{"compound": "Zr8C5N3", "space_group": "R-3m", "method": "PET-OMAD-S (machine-learned potential)", "C44 [GPa]": 175.8, "ν (Hill average)": 0.222}
{"compound": "MnSe", "space_group": "#119", "system": "Al on the Mn site, 1 in 16", "method": "PBEsol", "remark": "doubtful: the moment doesn't fit the electron count, so bands are partly filled on this k-mesh", "total magnetic moment per cell [Bohr magnetons]": 4.307, "maximum site-projected spin moment [Bohr magnetons]": 4.000}